| crystal | symmetry | case | method | remark | result |
|---|---|---|---|---|---|
| InGaZnO4 quenched into the amorphous state at 270 K ps⁻¹ | - | O atom (bonded to 3 Ga and 1 Zn; 3.04 Å from the defect) at an O vacancy holding one H (charge -1; as H on metal; the missing O was bonded to 1 In and 3 Zn; nearest metals In at 1.6 Å, In at 1.8 Å, Zn at 2.0 Å, Zn at 3.6 Å and In at 3.9 Å) | HSE06 on r²SCAN geometries | such values missed their lab check; a learned potential made the glass; metals trap two of the electrons, and in HSE06 such forms are almost never as stable as charge +1; includes a lasting rearrangement of the glass | ¹⁷O QCC (C_Q) -3.48 MHz |
| the reaction CHOH* → COH* + H* on Mo(111) | - | - | optB88-vdW//rev-vdW-DF2 | not checked against measurements | reaction energy with each species adsorbed separately -0.45 eV |
| clean W(110) surface | - | reaction Mo(cht)(CO)3 → C10H7MoO3* + H* (by C-H scission; Mo(cht)(CO)3 = tricarbonyl(cycloheptatriene)molybdenum) at a full inhibitor layer of bis(dimethylamino)dimethylsilane (bound by SiMe2(NMe2)2 → SiC4H12N* + C2H6N*; 1.3 per nm²), less one molecule per cell,, 1.48 nm² cell, gas at 10 Pa | transition-state theory on optB88-vdW//r²SCAN+rVV10 | not checked against measurements; assumes that the H is carried off; with estimated vibrations | lg(r_net / s⁻¹) per site, competing pathways excluded, T = 150 °C 4.1; lg(r_net / s⁻¹) per site, competing pathways excluded, T = 250 °C 4.1; lg(r_net / s⁻¹) per site, competing pathways excluded, T = 350 °C 4.1 |
| Gd in place of Hf at the 180° domain wall on (010) in polar orthorhombic (Pca21) HfO2 | - | with the tetragonal pattern reversed and the polar layers in register, which is locally Pbca, charge -1, defect at (0, 0, 0) of the non-polar parent's cell, one defect per 53 Å² of wall, wall moving with oxygen crossing the cation plane | r²SCAN+rVV10 | not checked against measurements; uncorrected for its images' field, which can attract the wall | energy barrier for the domain wall to step through the defect in the easier direction 0.880 eV; energy barrier for the domain wall to step through the defect in the harder direction 0.937 eV; overall energy barrier for the domain wall to pass the defect, easier direction 0.912 eV; overall migration barrier of the domain wall past the defect in the harder direction 0.965 eV |
| clean Ir(111) surface | - | C atom (in C4CrO4; bonded to O and Cr; one of 3 alike) of reacted Cr(CO)6 (split into C4CrO4 (on Ir) and 2 × CO (on Ir)), coverage 0.98 per nm² | RPBE ΔSCF on r²SCAN+rVV10 geometries | its lab check passed, but had no case like this; other products may be lower | C 1s binding energy (referenced to the Fermi level, calibrated to one measured line) 285.16 eV |
| gaseous GeF2(OH) | - | name: difluoro(hydroxo)germanium | ωB97M-V//ωB97X-D3(BJ) | not checked against measurements | vertical ionization potential 10.54 eV; IP_ad 9.23 eV; VEA 2.45 eV; electron affinity E(optimized neutral) − E(optimized anion) 3.38 eV; anion VDE 4.11 eV |
| dissociation step SiH(a) → H(a) + Si(a) on Ni2Si(100) (δ phase, Ni termination, b < a < c) | - | - | optB88-vdW//rev-vdW-DF2 | not checked against measurements; the surface itself rearranges | reaction energy with each species adsorbed separately 0.01 eV |
| cubic ruthenium aluminide | Pm-3m, No. 221 | in shear on (110) along [1-11], other stresses relaxed | RPBE | not checked against measurements; in r2SCAN an instability sets in before the peak | γ_eng at τ_peak 24.5 % |
| amorphous multicomponent oxide with In, Ga and Zn cations in a mole ratio of 1:3:2 | - | Ga atom (bonded to 4 O at 1.84 to 1.89 Å), defect-free, quenched sample 1 | HSE06 on r²SCAN geometries | such values missed their lab check; a learned potential made the glass | ⁷¹Ga quadrupole coupling constant (C_Q) -11.5 MHz |
| reaction Co(Me-amd)2(g) + 2 SiH3N(CH3)2(g) → CoSi2(s) + HMe-amd(g) + CH3NCNCH3(g) + 2 HN(CH3)2(g) + 1/2 C2H4(g) + 2 H2(g) | - | HMe-amd: N,N'-dimethylacetamidine, Me-amd: N,N'-dimethylacetamidinate | r²SCAN+rVV10//rev-vdW-DF2 | this method missed its lab check, putting depositions too far uphill | ΔE_rxn (electronic) -0.50 eV; Gibbs free energy change at 200 °C for gaseous reactants and products each at 1 bar -2.53 eV; Gibbs free energy change at 300 °C for gaseous reactants and products each at 1 bar -2.95 eV; Gibbs free energy change at 400 °C for gaseous reactants and products each at 1 bar -3.37 eV |
| m-Hf0.5Zr0.5O2 (011) slab in vacuum (P21/c, 8 cation layers) | - | Hf and Zr in alternate planes, with 3 H2O taken up on each face per 38 Å² cell | r²SCAN on r²SCAN+rVV10 geometries | not checked against measurements | excess energy over the bulk monoclinic (P21/c) polymorph and free H2O molecules at 0 K -69.0 meV per cation |
| diamond(111), with one H on each top C atom | - | etch step (*C)3CH + H2O(g) → (*C)3C(OH) + H2(g) (H2O replacing H), 0.88 nm² cell | RPBE//r²SCAN+rVV10 | r2SCAN+rVV10 missed its lab check on barriers | energy barrier from the adsorbed state 4.03 eV; ΔETS (relative to the separated reactants) 4.07 eV; barrier for the reverse step, starting from the adsorbed products 2.89 eV; largest cumulative energy rise from any state to a later one on the reaction and desorption pathway 4.07 eV |